Computed values

| Formula | System | Theory | Mean net Bader charge of Sn [e] | Mean net Bader charge of Zr [e] | Mean net Bader charge of O [e] |
|---|---|---|---|---|---|
| polar o-ZrO2 with 6.25% of the cations replaced by Sn | (001) film, 0% epitaxial strain, one Zr30Sn2O64 SQS supercell | r2SCAN+rVV10 | 2.60 | 2.69 | -1.34 |